Calculated properties

Within rev-vdW-DF2, Ir(cyclo[C(CH$_{2}$)CHCHCHCH])* on Ir(211) precovered by O (3.7 per nm²) (1.09 nm² of surface per periodic cell) is found to have a q$_{ads}$ (Bader) of 0.33 e, a work function change upon adsorption, ΔΦ of -1.22 eV and a maximum harmonic vibrational wavenumber of the adsorbate of 3155 cm^-1.